DFT results

Mn0.25Cr0.75As (P6_3/mmc, hexagonal), random substitutional alloy / r2SCAN / mixing energy: -0.6 meV per atom / regular-solution interaction parameter: -0.006 eV per shared site / net spin magnetic moment per atom: 1.62 Bohr magnetons per atom / D_calc: 6.17 g/cm³ / excess volume over the linear Vegard interpolation between end members: 1.9 %
SiTi3(100) slab (P4_2/n, tetragonal), Ti termination above Si and Ti / r2SCAN / work function Φ: 3.86 eV
Zn2P2S6 (R-3) / r²SCAN+rVV10 / monolayer thickness t (top to bottom atomic plane): 3.20 Å / relaxation strain of the exfoliated layer: 0.0 % / interlayer spacing in the crystal: 6.43 Å / shortest interatomic distance between layers: 3.80 Å
FeGeMn(0001) slab (P-3m1, trigonal), half a plane of Mn termination above Ge / r2SCAN / surface energy: 1.18 J/m2